DFT results

## 5-cation-layer CeO₂(111) slab (fluorite, Fm-3m) in vacuum, with 1 H2O taken up on each face per 51 Å² cell
r²SCAN on r²SCAN+rVV10 geometries results
remark: not checked against measurements
energy relative to the bulk cubic (fluorite, Fm-3m) phase and free H2O at 0 K: 208.1 meV per cation

## freestanding HfO₂ membrane with (110) faces and 6 cation layers, derived from the tetragonal P42/nmc polymorph, indexed on a 3.6 × 3.6 × 5.2 Å cell, with 2 HF taken up on each face per 26 Å² cell
HSE06 on r²SCAN+rVV10 geometries results
remark: not checked against measurements; it may have no barrier to the lower form; sensitive to the arrangement of H; only metastable; the k-mesh can miss a band edge
electron affinity measured from the bulk E_C to the mean of the two surface vacuum levels: 1.99 eV

## a-SiO₂ with a surface OH coverage of 4.1 per nm², tetrakis(dimethylamido)hafnium adsorbed on a full inhibitor layer of pivalic acid (bound by tBuCOOH + OH* → C5H9O2* + H2O; 2.8 per nm²), less one molecule per cell,, 1.45 nm² cell
transition-state theory on rev-vdW-DF2//r²SCAN+rVV10 results
remark: not checked against measurements; one patch of a glass that a learned potential made; the slab has a lower form; with estimated vibrations
Arrhenius E_a for molecular desorption at 250 °C: 0.73 eV
decadic logarithm of the molecular desorption rate constant in s⁻¹ at 150 °C: 10.3
decadic logarithm of the molecular desorption rate constant in s⁻¹ at 250 °C: 12.0

## AlH₂I adsorbed on the Al/Ni termination of NiAl(110)
detailed balance with unit sticking on r²SCAN+rVV10//rev-vdW-DF2 results
remark: the same calculation in rev-vdW-DF2 missed its lab check on binding energies
log10 of the desorption rate constant in s⁻¹ at 200 °C: -8.3
log10 of the desorption rate constant in s⁻¹ at 300 °C: -3.8
log10 of the desorption rate constant in s⁻¹ at 400 °C: -0.8

## cassiterite (SnO₂), O vacancy, charge +2, no free-carrier scattering, 1e20 defects/cm³
PBEsol (partly with r²SCAN force constants) + T-matrix and Boltzmann transport results
remark: the same calculation in r2SCAN missed its lab check on dopants that give free carriers; the defect's scattering is probably a little low; a lower structure may have been missed; this charge state may not be the stable one
defect contribution to the mean phonon scattering rate at 1.5 THz: 2.6 ns⁻¹
defect contribution to the mean phonon scattering rate at 2 THz: 12 ns⁻¹
defect contribution to the mean phonon scattering rate at 3 THz: 65 ns⁻¹
defect contribution to the mean phonon scattering rate at 4 THz: 60 ns⁻¹
defect contribution to the mean phonon scattering rate at 6 THz: 90 ns⁻¹
defect contribution to the mean phonon scattering rate at 8 THz: 71 ns⁻¹

## gas-phase dissociative ionization e⁻ + ZnMe(hfac) → ZnMe⁺ + hfac + 2 e⁻, hfac: hexafluoroacetylacetonato
ωB97M-V//ωB97X-D3(BJ) results
remark: not checked against measurements
0 K thermochemical threshold energy: 11.71 eV

## Si(111) slab with H atoms on the remaining surface sites, band of the scissor of PH2 bonded to Si (one mode per cell) at the reacting site after the step PH3(g) → PH2* + H* (at two neighbouring top atoms (bare Si and bare Si)), 1.2 nm² cell
r²SCAN+rVV10 results
remark: not checked against measurements; this method's intensities are noisy on Si and Ge, and weak ones by twofold or more; the product may have lower forms
IR intensity per cell with the field normal to the surface: 2.8 km/mol

## clean Si-Co-Si trilayer-terminated CoSi₂(111), C atom (bonded to 2 H, C and Al, and to Co of the surface) of intact adsorbed AlEt3, coverage 0.91 per nm²
PBEsol ΔSCF on r²SCAN+rVV10 geometries results
remark: not checked against measurements; at best metastable, as a reacted form is lower
core-level C 1s binding-energy shift (relative to C bonded to 2 H, C and Al in gaseous AlEt3, after adding the adsorbate-free surface's work function): -0.16 eV